When a Sn substitutional on Zr in ordered PbZr0.5Ti0.5O3 [R3m] is calculated with HSE (remark: this charge state isn't settled), the nearest-neighbour distance dNN of Sn (neighbour: O), charge +4 is 1.99 Å, the distance of the Sn atom from the lattice site, charge +4 is 0.37 Å, the nearest-neighbour distance dNN of Sn (neighbour: O), charge 0 is 2.02 Å, the distance of the Sn atom from the lattice site, charge 0 is 0.12 Å, the nearest-neighbour distance dNN of Sn (neighbour: O), charge -2 is 2.13 Å and the distance of the Sn atom from the lattice site, charge -2 is 0.22 Å.
We ran r²SCAN on Sn on Ti's site in tetragonal BaTiO3 [P4mm] (remark: the perfect host is probably unstable at 0 K) and found that its nearest-neighbour distance dNN of Sn (neighbour: O), charge 0 is 2.04 Å and its distance of the Sn atom from the lattice site, charge 0 is 0.10 Å.
When a Sn substitutional on Zr in monoclinic ZrO2 [P21/c] is calculated with r²SCAN, the nearest-neighbour distance dNN of Sn (neighbour: O), charge -2 is 2.15 Å and the distance of the Sn atom from the lattice site, charge -2 is 0.12 Å.